According to PBEsol, Cs2AgIrCl6 (P-3m1) has a bulk modulus of 10 GPa. At the PBEsol level, InGa2AlSb4 (R3m) shows a bulk modulus of 49 GPa. According to SOGGA, MgZn2S2Se (I-4m2) has a bulk modulus of 68 GPa. According to SevenNet-l3i5 (machine-learned potential), VGaFe2 (P4/mmm) has a bulk modulus of 191 GPa. According to PBEsol, ZrNbC2 (R3m) has a bulk modulus of 258 GPa. According to HSE06, Ti3Ir2NiAl3 (P-62m) has a bulk modulus of 190 GPa. At the LDA level, Ba2AgP (R-3m) shows a bulk modulus of 29 GPa. At the MACE-MPA-0 (machine-learned potential) level, Ba2SrCu3O6 (C2/m) shows a bulk modulus of 100 GPa. According to PBEsol, In5P4Sb (I-4m2) has a bulk modulus of 60 GPa. At the MACE-MPA-0 (machine-learned potential) level, Pt2CuAl (Pmmm) shows a bulk modulus of 206 GPa. According to PBEsol+D3(BJ), Ba3S2Te (P-3m1) has a bulk modulus of 45 GPa. According to PET-MAD-S 1.6 (machine-learned potential), Rb2NaIrCl6 (I4/m) has a bulk modulus of 27 GPa. According to optB88-vdW, ScHfMo4 (F-43m) has a bulk modulus of 184 GPa. According to PBEsol, AgRhS2 (R-3m) has a bulk modulus of 104 GPa. At the PBEsol level, Ti5VAl2C4 (P3m1) shows a bulk modulus of 174 GPa. According to PET-MAD-S 1.6+D3(BJ) (machine-learned potential), BaZnOTe (Cmcm) has a bulk modulus of 50 GPa. According to HSE06, SrEuIr4Ge4 (Cmmm) has a bulk modulus of 112 GPa. Experimentally, CdTe (4-coordinated) has a bulk modulus of 42 GPa. According to PBEsol, CdTe (P63/mmc) has a bulk modulus of 56 GPa. At the PBEsol level, In4S3 (R-3m) shows a bulk modulus of 49 GPa. At the SevenNet-l3i5 (machine-learned potential) level, BaPtZnAl2 (I4mm) shows a bulk modulus of 62 GPa. At the HSE06 level, MoAl4 (R-3m) shows a bulk modulus of 118 GPa. According to optB88-vdW, NbIrCuAl (F-43m) has a bulk modulus of 195 GPa. At the PBEsol level, Ti4ZnInC2 (P-6m2) shows a bulk modulus of 135 GPa. At the PBEsol level, TaIrCu (Imm2) shows a bulk modulus of 259 GPa.